First-principles data

1. MgCdS$_{2}$ (magnesium cadmium sulfide), thin (010)-oriented layer, approximately 13 Å thick: r²SCAN ionization potential (IP) 5.50 eV
2. CsI2Br in Pnma, (001) surface, 9.7 Å film: r2SCAN+SOC (remark: doubtful: it includes the strain energy of another functional's geometry) surface energy per unit area 0.11 J/m^2